1. LiAlS₂ (lithium aluminum disulfide) in P3m1, no. 156, +3% biaxial strain in the (0001) plane, other dimensions held: WC strain energy 12.11 meV/atom, average in-plane stress (σxx + σyy)/2 (tensile > 0) 3.350 GPa
2. Pb4S3Se in Pmmm, -3.6% biaxial strain in the (001) plane, other dimensions held: PET-OMat-S (machine-learned potential) strain energy 28.09 meV/atom, average in-plane stress (σxx + σyy)/2 (tensile > 0) -4.927 GPa